First-principles data

W-vacancy-assisted migration of W-site Au in W (path: the lowest for long-range travel) was studied in DFT (PBEsol) (remark: this method missed its lab check), where its Em(ΔV/V0 = -1.5%, hydrostatic strain) equals 1.872 eV, its Em(ΔV/V0 = +1.5%, hydrostatic strain) equals 1.814 eV, its activation energy for migration in the most favorable orientation, (110) biaxial strain of -2% equals 1.752 eV, its activation energy for migration in the most favorable orientation, (110) biaxial strain of +2% equals 1.743 eV, its activation energy for migration in the most favorable orientation, uniaxially stressed along [100] to -1% strain equals 1.830 eV and its activation energy for migration in the most favorable orientation, uniaxially stressed along [100] to +1% strain equals 1.820 eV.